First-principles data

According to HSE06, the (100) face of tetragonal NbCuAl (No. 107) (8.6 Å film) has a N(E) within ~0.2 eV of E$_{F}$ of 0.194 states/eV per atom.
According to HSE06, the (100) face of tetragonal RuPt$_{4}$Pd$_{3}$ (No. 139) (9.7 Å film) has a N(E) within ~0.2 eV of E$_{F}$ of 0.911 states/eV per atom.
At the r2SCAN+D3(BJ) level, monoclinic MoVSe$_{4}$ (No. 6) shows a N(E) within ~0.2 eV of E$_{F}$ of 0.570 states/eV per atom.
At the PBEsol level, the (001) face of orthorhombic YCoGe$_{2}$ (No. 63) (6.1 Å film) shows a N(E) within ~0.2 eV of E$_{F}$ of 0.673 states/eV per atom.
At the rMS-RPBEl level, the (110) face of cubic Ti$_{3}$Ir (No. 225) (6.6 Å film) shows a N(E) within ~0.2 eV of E$_{F}$ of 1.464 states/eV per atom.
According to TM, tetragonal MnFeS$_{2}$ (No. 115) (remark: doubtful: the average over energy may be far from the value at the Fermi level itself, and can even change the other way) has a N(E) within ~0.2 eV of E$_{F}$ of 0.298 states/eV per atom.
At the HSE03 level, the (11$\bar{2}$0) face of rhombohedral Sr$_{2}$PdAl (No. 160) (17.4 Å film) shows a N(E) within ~0.2 eV of E$_{F}$ of 0.681 states/eV per atom.
At the r2SCAN level, the (010) face of orthorhombic Pd$_{5}$Ag (No. 65) (5.9 Å film) (remark: doubtful) shows a N(E) within ~0.2 eV of E$_{F}$ of 1.415 states/eV per atom.
According to r2SCAN+SOC, the PdBaSiGe₂ (100) surface (I4mm, #107) (film 4.5 angstroms in thickness) has a N(E) within ~0.2 eV of E$_{F}$ of 0.571 states/eV per atom.
At the r2SCAN level, the (110) face of tetragonal Mg$_{3}$La$_{4}$Sc (No. 123) (5.5 Å film) shows a N(E) within ~0.2 eV of E$_{F}$ of 1.492 states/eV per atom.
According to r2SCAN, the (001) face of orthorhombic PtPd$_{2}$Cu (No. 63) (5.7 Å film) has a N(E) within ~0.2 eV of E$_{F}$ of 1.470 states/eV per atom.
According to HISS, the (100) face of orthorhombic BaCuSnSb (No. 63) (11.8 Å film) has a N(E) within ~0.2 eV of E$_{F}$ of 0.419 states/eV per atom.
At the MVS level, orthorhombic SrLaSi$_{3}$ (No. 63) shows a N(E) within ~0.2 eV of E$_{F}$ of 0.483 states/eV per atom.
At the SOGGA level, La3Pd3Ge (Imm2) shows a N(E) within ~0.2 eV of E$_{F}$ of 0.610 states/eV per atom.
At the r2SCAN level, the (010) face of orthorhombic SrAg$_{2}$InGa (No. 44) (6.7 Å film) shows a N(E) within ~0.2 eV of E$_{F}$ of 0.429 states/eV per atom.
According to WC, V2Ru2Ga (Cmcm) has a N(E) within ~0.2 eV of E$_{F}$ of 0.488 states/eV per atom.